Computed values

## Sc2InN3 (space group Immm)
DFT-PBE results
calculated widest gap near the Fermi level: 1.157 eV
calculated gap between filled and empty levels: 1.157 eV